## diamond cubic Si [Fd-3m], Os at an interstitial site, charge -1, spin 1/2, about D2d symmetry, nucleus: Si with 4 Si at 2.35 to 2.36 Å, 4.49 Å from the atom with the most spin, mean of 8 alike
HSE06 results
remark: the isotropic part lacks core polarization
Fermi-contact hyperfine coupling a for silicon-29: -21.4 MHz
anisotropic HF interaction constant b for ²⁹Si (defined by A∥ = a + 2b): -1.38 MHz